Calculated properties

crystal; symmetry; system; method; result; lab value
MnRuAs; P-62m; -; r2SCAN+rVV10; "maximum local magnetic moment 3.88 μB; saturation magnetization 1.09 T; abs(P(EF)) 53 %; magnetic energy difference ΔE = E_other − EFM (lowest-energy other order) 93 meV per magnetic atom"; saturation moment per atom 1.3 μB (Fe2P type)
orthorhombic LiInTiO4; Imma; -; r2SCAN meta-GGA; net magnetic moment μ 0.0 μB per atom; -
monoclinic CaMnPd2O6; C2/m; -; r2SCAN+U; "ρ_calc 5.05 g/cm3; energy above the lowest-energy combination of other phases 173 meV atom⁻¹; Fermi-level density of states 0.19 per eV per atom"; -
BaSb2O4; C2/c; -; r2SCAN meta-GGA; E_form -1.9 eV per atom; -
tetragonal K2TaTlPo4; I-42m; -; r2SCAN+rVV10; E_form -0.5 eV per atom; -
hexagonal Pb2HgF6; P-62c; -; HSE06 hybrid DFT; computed Eg (direct) 4.24 eV; -
LaScSb; I4/mmm; -; r2SCAN meta-GGA; E_form -1.0 eV per atom; -
triclinic MnFeO3; P-1; start: HSE06; spin-polarised G0W0@HSE06; HSE06+G0W0 offset of the lowest empty d level above the conduction band minimum 0.00 eV; -